Computed values

Q: What does r²SCAN ΔSCF on r²SCAN+rVV10 geometries give for a C atom (in C5H12CuNO; bonded to 3 H and C) of the adsorbed product of the step O-H* + Cu(dmap)2 → O-Cu(dmap)* + Hdmap (dmap = 1-dimethylamino-2-propoxo) on (101) face of alpha-cristobalite SiO2 carrying 4.9 hydroxyls per square nanometre as single silanols (coverage 0.61 per nm²) (remark: not checked against measurements; the product may have lower forms)?
A: The core-level C 1s binding-energy shift (relative to C bonded to 4 H in gaseous CH4) is 0.07 eV, the initial-state part of the C 1s shift (relative to C bonded to 4 H in gaseous CH4) is 1.35 eV and the final-state (screening) part of the C 1s shift (relative to C bonded to 4 H in gaseous CH4) is -1.28 eV.